First-principles data

r²SCAN predicts that Zr substituting for Hf in HfIrRhSn in I-4m2 (1 in 8) (remark: doubtful) has a density of states within about 0.4 eV of the Fermi energy of 0.376 states/eV per atom.
GGA-PBEsol predicts that the (11-20) surface of KScSe2 in R3m (9.8 Å film) has an ionization energy of 4.3 eV.
HSE06+D3 gives a 2D sheet of WMoSe2Te2 in Cm (2 layers) an ionization energy of 5.2 eV.
r²SCAN+D3(BJ)-ATM gives a NaHgF3(11-20) slab in R3c (11.7 Å film) a CBM depth below vacuum of 5.0 eV.
r²SCAN+D3(BJ) gives a CdVO3(100) slab in Pnma (14.3 Å film) a CBM depth below vacuum of 3.5 eV.
LDA predicts that a sheet of TaPtS2Se2 in Cm (1 layer) (remark: doubtful) has a work function of 5.0 eV.
HSE06 predicts that InGa4P2As3 in I-4m2 has a computed bandgap energy of 1.4 eV.
MACE-MPA-0 (machine-learned potential) predicts that a Ti5NbZn6(001) slab in Immm (11.9 Å film) has a specific surface energy of 1.6 J/m^2.